First-principles data

Calculations on Si_i in ZnInGaO4 (R3m) (ordered model, charge +4, no free-carrier scattering, 1e20 defects/cm³, averaged over directions) with r²SCAN + T-matrix and Boltzmann transport (remark: this method missed its lab check on dopants that give free carriers; the defect's scattering is probably a little low; the real, disordered material conducts heat much less well; rough, as an atom is too loosely held to be harmonic; its structure depends on the supercell's size) yield a κ_L at 200 K of 12.6 W m⁻¹ K⁻¹, a κ_L at 400 K of 8.14 W m⁻¹ K⁻¹ and a κ_L at 600 K of 6.12 W m⁻¹ K⁻¹.
Calculations on Fe_i in zinc-blende ZnSe (charge +1, 3 unpaired electrons, no free-carrier scattering, 1e20 defects/cm³) with HSE06 (partly with r²SCAN force constants) + T-matrix and Boltzmann transport (remark: the same calculation in r2SCAN missed its lab check on dopants that give free carriers; the defect's scattering is probably a little low; leaves out scattering by the defect's spin or reorientation) yield a κ_L at 200 K of 20.1 W m⁻¹ K⁻¹, a κ_L at 400 K of 10.4 W m⁻¹ K⁻¹ and a κ_L at 600 K of 6.73 W m⁻¹ K⁻¹.
Calculations on Sb_Zn in B4 ZnO (charge +2, 1 unpaired electron, no free-carrier scattering, 1e20 defects/cm³, averaged over directions) with PBEsol (partly with r²SCAN force constants) + T-matrix and Boltzmann transport (remark: the same calculation in r2SCAN missed its lab check on dopants that give free carriers; the defect's scattering is probably a little low; leaves out scattering by the defect's spin or reorientation) yield a κ_L at 200 K of 28.7 W m⁻¹ K⁻¹, a κ_L at 400 K of 17.2 W m⁻¹ K⁻¹ and a κ_L at 600 K of 12.1 W m⁻¹ K⁻¹.
Calculations on Ce_Ga in wurtzite GaN (P63mc) (charge +1, no free-carrier scattering, 1e20 defects/cm³, averaged over directions) with HSE06 (partly with r²SCAN force constants) + T-matrix and Boltzmann transport (remark: the same calculation in r2SCAN missed its lab check on dopants that give free carriers; the defect's scattering is probably a little low) yield a κ_L at 200 K of 123 W m⁻¹ K⁻¹, a κ_L at 400 K of 76.2 W m⁻¹ K⁻¹ and a κ_L at 600 K of 56.9 W m⁻¹ K⁻¹.
Calculations on Sc on In's site in bixbyite In2O3 (Ia-3) (C2-symmetric In site, charge +2, no free-carrier scattering, 1e20 defects/cm³) with PBEsol (partly with r²SCAN force constants) + T-matrix and Boltzmann transport (remark: the same calculation in r2SCAN missed its lab check on dopants that give free carriers; the defect's scattering is probably a little low) yield a κ_L at 200 K of 17.9 W m⁻¹ K⁻¹, a κ_L at 400 K of 8.38 W m⁻¹ K⁻¹ and a κ_L at 600 K of 5.72 W m⁻¹ K⁻¹.
With HSE06 (partly with r²SCAN force constants) + T-matrix and Boltzmann transport, we obtain for La_C in C (Fd-3m) (neutral, 1 unpaired electron, 1e20 defects/cm³) (remark: the same calculation in r2SCAN missed its lab check; leaves out scattering by the defect's spin or reorientation; rough, as its electronic state depends on the k-points; the force constants are rough) a κ_L at 200 K of 514 W m⁻¹ K⁻¹, a κ_L at 400 K of 377 W m⁻¹ K⁻¹ and a κ_L at 600 K of 355 W m⁻¹ K⁻¹.
With r²SCAN + T-matrix and Boltzmann transport, we obtain for Mg_i in rutile SnO2 (charge +2, no free-carrier scattering, 1e20 defects/cm³, averaged over directions) (remark: this method missed its lab check on dopants that give free carriers; the defect's scattering is probably a little low) a κ_L at 200 K of 46.8 W m⁻¹ K⁻¹, a κ_L at 400 K of 24.7 W m⁻¹ K⁻¹ and a κ_L at 600 K of 17.0 W m⁻¹ K⁻¹.